DFT results

[PBEsol ΔSCF on r2SCAN+rVV10 geometries] bare monoclinic HfO2(-111), Hf atom (bonded to 4 N, and to 2 O of the surface) of intact adsorbed Hf(NMe2)4, coverage 0.76 per nm² (remark: its lab check passed, but had no case like this; its calibration, in a metal, may not carry over; less sure for a transition metal in a compound): Hf 4f7/2 binding energy (referenced to the vacuum level of the adsorbate-free surface, calibrated to one measured line) = 20.29 eV
[ωB97X-D3(BJ)] the transition state of the gas-phase reaction MoF6 + Si(NH2)(OSiH3)3 → Mo(NH2)F5 + SiF(OSiH3)3, singlet path; second reactant: a molecular model of an amino group on oxide; surface modeled: silicon oxynitride: r_Mo–F (breaking bond) = 2.09 Å, Mayer bond order of the scissile molybdenum–fluorine bond = 0.46, r_Si–N (breaking bond) = 1.89 Å, Mayer bond order of the scissile silicon–nitrogen bond = 0.82, interatomic distance R(Mo-N) of the incipient bond = 2.13 Å, Mayer bond order of the incipient Mo···N bond = 0.80
[r2SCAN] Σ51 (772)[1-10] symmetric tilt grain boundary in bcc Ta (remark: not checked against measurements): bulk cleavage energy on the grain boundary planes = 5.58 J/m2
[LDA] planar-constrained hexagonal h-ZnO with 33.3% of the cations replaced by Cd, zero stress, one Zn32Cd16O48 special quasirandom structure (SQS) (remark: not checked against measurements): relative energy with respect to the wurtzite phase = 100.5 meV per formula unit